Calculated properties

crystal  symmetry  case  method  result  measured
WO3 (tungsten trioxide)  P4/nmm  -  vdW-DF3-opt2  theoretical minimum direct band gap 0.606 eV  WO3 (P21/c): smallest direct gap 3.5 eV (direct optical gap, photoelectrochemical)
Cd1 Cs4 Mg1 Pb2  C2/m  -  PBEsol0  theoretical minimum direct band gap 1.070 eV  -
C2H6Hg  P21/c  under 1.5 GPa pressure  Hartree-Fock  theoretical minimum direct band gap 11.42 eV  -
W2Si3C5  Imm2  -  r2SCAN  a-axis length 3.164 angstrom; lattice parameter b 15.49 angstrom; lattice parameter c 4.704 angstrom; ρ 7.376 g/cm³; average nearest-neighbor distance ⟨dNN⟩ 1.924 angstrom; shortest C nearest-neighbour distance 1.896 angstrom  -